formula; method; shortest bond from adsorbate Ti to surface N [Å]; shortest bond from adsorbate Ti to surface Ti [Å]; shortest bond from adsorbate N to surface Ti [Å]; longest Ti-N bond length within the adsorbate [Å]; longest C-N bond length within the adsorbate [Å]; longest Ti-C bond length within the adsorbate [Å]
Ti(N(CH3)2)(NH3)Cp adsorbed on N/Ti-terminated TiN(100); rev-vdW-DF2; 2.03; 2.92; 2.22; 2.34; 1.47; 2.40